Computed values

With r2SCAN+rVV10, we obtain for the etch step (*O)SiF3 + COF2(g) → *OCOF + SiF4(g) (COF2 breaking the last Si-O back bond; once the site has reacted with 2 HF) on α-cristobalite SiO2(101) surface with 4.9 single silanols/nm² (1.63 nm² cell) a Si-F distance at the transition state (a bond that the reaction forms) of 1.85 Å, a O-C distance at the transition state (a bond that the reaction forms) of 1.86 Å, a F-C distance at the transition state (a bond that the reaction breaks) of 1.63 Å, a Si-O distance at the transition state (a bond that the reaction breaks) of 1.78 Å and a lower bound on the transition state's imaginary frequency of 292 cm-1. With rev-vdW-DF2, we obtain for an ordered monolayer of the sulfonic acid C10H5F17O3S (R-SO3H → RSO3* + ½ H2, R = 1H,1H,2H,2H-perfluorodecyl) on pristine W(110) (3.54 molecules per nm², 1 per cell) (remark: this kind of calculation missed its lab check; such changes were mostly too negative) a change in work function on coating of -1.20 eV. With HSE06-D3(BJ)//r2SCAN+rVV10 with a CCSD(T) cluster correction, we obtain for the reaction SiH4(g) → SiH3* + H* (dissociative adsorption) at two bonded surface atoms (bare Ge and bare Ge) on otherwise hydrogen-covered silicon (110) surface (1.25 nm² cell) (remark: r2SCAN+rVV10 missed its lab check on barriers) an activation barrier (from the adsorbed state) of 0.82 eV, a transition-state energy (relative to the separated reactants) of 0.49 eV, a reverse barrier of 2.31 eV and an overall barrier (largest rise from any state to a later one) of 0.82 eV. With r2SCAN on HSE06 geometries, we obtain for substitutional S on the O site (S_O) in monoclinic InGaZnO4 (indium gallium zinc oxide) (P2/m) (Ga and Zn ordered in rows, charge +3, spin 1/2, on the O site with 3 In and 1 Zn at a mean 2.12 Å, about C1 symmetry, nucleus: S with 1 O at 1.63 Å, 1 Zn at 2.37 Å and 1 In at 2.49 Å, part of the defect and with the most spin) (remark: this charge is never the stable one; the isotropic part lacks core polarization) an isotropic ³³S hyperfine coupling a of 94.6 MHz and an axial ³³S hyperfine coupling b (A∥ = a + 2b) of 51.8 MHz. With DFT-HSE06, we obtain for the C-vacancy pair (C_O–V_O) in baddeleyite-type hafnium(IV) oxide (in its lowest form at each charge) (remark: not checked against measurements) a lowest principal value of the elastic dipole (positive if it expands the crystal) (charge -2, Fermi level at the valence band top) of 1.9 eV, a middle principal value of the elastic dipole (positive if it expands the crystal) (charge -2, Fermi level at the valence band top) of 4.5 eV and a highest principal value of the elastic dipole (positive if it expands the crystal) (charge -2, Fermi level at the valence band top) of 14.1 eV. Calculations on gaseous TiBr2 (name: titanium dibromide) with ωB97M-V//ωB97X-D3(BJ) yield a vertical ionization energy of 8.42 eV. Calculations on MoSi2-type Hf2Cu (I4/mmm) (r2SCAN structure) with r2SCAN + SOC yield a ballistic conductance per area (across the (001) plane) of 0.293 ×10¹⁵ S/m², a ballistic conductance per area (across the (100) plane) of 0.428 ×10¹⁵ S/m², a ballistic conductance per area (across the (110) plane) of 0.419 ×10¹⁵ S/m², a ballistic conductance per area (across the (101) plane) of 0.417 ×10¹⁵ S/m² and a ballistic conductance per area (across the (111) plane) of 0.417 ×10¹⁵ S/m². Calculations on the second intermediate in the aqueous cleavage of the Ge-N bond of Ge(OH)3-NH2 (a cluster model of the oxidised surface of a nitride of Ge) by F⁻ (3 further explicit waters, etchant at 1 mol/L, associative path; at this point: adduct) with ωB97M-V/SMD//B3LYP-D4 yield a Ge-N Wiberg bond order (bond to the leaving group) of 0.47, an intrinsic atomic orbital charge on the central Ge of 1.73 e, an intrinsic atomic orbital charge on the leaving N of -0.76 e and a Ge-F Wiberg bond order (new bond) of 0.48. With DFT-r2SCAN, we obtain for an O atom (neighbours Ga at 1.88 Å (which has 3 O), Ga at 1.93 Å (5 O), Ga at 1.98 Å (5 O), Ga at 2.27 Å (5 O); 2.89 Å from the defect) at interstitial H (charge -1; as H on metal; nearest metals Ga at 1.5 Å, Ga at 2.9 Å, Ga at 2.9 Å, Ga at 3.0 Å and Ga at 3.0 Å) in amorphous Ga2O3 (remark: not checked against measurements; a learned potential made the glass; usually not the lowest form at this charge; includes a lasting rearrangement of the glass; without the cell's charged background, about 0.2 eV higher per unit of positive charge; with the core hole its sign may differ) an initial-state O 1s binding-energy shift (relative to its element's mean in the defect-free film) of 0.66 eV and an initial-state O 1s binding-energy shift (relative to the same atom without the defect) of 0.67 eV. With transition-state theory on optB88-vdW//r2SCAN+rVV10, we obtain for the reaction WF6 → WF5* + F* on bare Ru(0001) surface (1.01 nm² cell, gas at 10 Pa) (remark: r2SCAN+rVV10 missed its lab check on sticking probabilities; a higher saddle may lie on the way; the product can fall back, so it assumes a further step that takes 1 s) a log10 of the net rate per site in s⁻¹, ignoring competing reactions (150 °C) of -1.4, a log10 of the net rate per site in s⁻¹, ignoring competing reactions (250 °C) of -3.6, a log10 of the net rate per site in s⁻¹, ignoring competing reactions (350 °C) of -5.0 and a log10 of the net rate per site in s⁻¹, ignoring competing reactions (450 °C) of -6.0. Calculations on a surface Al atom (bonded to 5 O; 2.2 Å below the surface's top heavy atom) of clean amorphous Al2O3 surface with r2SCAN+rVV10 (remark: one small patch, and a learned potential made the glass) yield a shortest bond length Al-O of 1.78 Å and a longest bond length Al-O of 1.96 Å. Calculations on cubic zinc-blende GaN with 25% of the cations substituted by Ca and 25% by Ti (stress-free, one quasi-random Ga24Ca12Ti12N48 cell) with HSE06 on r2SCAN+rVV10 geometries (remark: this method missed its lab check) yield a theoretical band gap (counting any defect levels) of 2.05 eV. With transition-state theory on r2SCAN+rVV10, we obtain for the reaction [C6H4N3]* + Ru(EtCp)2 → EtCp* + [C6H4N3]Ru(EtCp) (Ru(EtCp)2 = bis(ethylcyclopentadienyl)ruthenium) at a full inhibitor layer of benzotriazole (bound by benzotriazole + NH2* → C6H4N3* + NH3; 3.4 per nm²) on amorphous Si3N4 film surface with NH2 and NH site densities of 4.3 and 4.3 nm⁻², respectively (1.16 nm² cell, gas at 10 Pa) (remark: not checked against measurements; from a constrained structure, not a true saddle; its edge-sharing tetrahedra may be unusually reactive; one patch of a glass that a learned potential made; the final products' energy is unknown; the slab has a lower form; with estimated vibrations) a log10 of the net rate per site in s⁻¹, ignoring competing reactions (150 °C) of -96.3, a log10 of the net rate per site in s⁻¹, ignoring competing reactions (250 °C) of -78.2 and a log10 of the net rate per site in s⁻¹, ignoring competing reactions (350 °C) of -65.8. With r2SCAN + 3- and 4-phonon and isotope scattering, we obtain for rocksalt magnesium monoxide (remark: not checked against measurements) a mean phonon scattering rate at 300 K (2 THz) of 56 ns⁻¹, a mean phonon scattering rate at 300 K (3 THz) of 140 ns⁻¹, a mean phonon scattering rate at 300 K (4 THz) of 310 ns⁻¹, a mean phonon scattering rate at 300 K (6 THz) of 340 ns⁻¹, a mean phonon scattering rate at 300 K (8 THz) of 380 ns⁻¹ and a mean phonon scattering rate at 300 K (12 THz) of 540 ns⁻¹. With r2SCAN + SOC + Boltzmann transport with a constant mean free path, we obtain for orthorhombic Re2P (Pnma) (r2SCAN structure, axes b < a < c) (remark: not checked against measurements) a transverse orbital magnetoresistance Δρ/ρ (averaged over three axes, with field times mean free path at 100 T nm) of 1.4 %, a transverse orbital magnetoresistance Δρ/ρ (averaged over three axes, with field times mean free path at 1000 T nm) of 31 %, a longitudinal orbital magnetoresistance Δρ/ρ (averaged over three axes, with field times mean free path at 100 T nm) of 0.29 % and a longitudinal orbital magnetoresistance Δρ/ρ (averaged over three axes, with field times mean free path at 1000 T nm) of 7.0 %. With a collision-limit estimate on PBE0-D3(BJ), we obtain for the gas-phase reaction NbOI3 → NbOI2 + I (remark: not checked against measurements) a log10 of an upper bound on the high-pressure rate constant in s⁻¹ (200 °C) of -14.9, a log10 of an upper bound on the high-pressure rate constant in s⁻¹ (300 °C) of -9.2 and a log10 of an upper bound on the high-pressure rate constant in s⁻¹ (400 °C) of -5.3.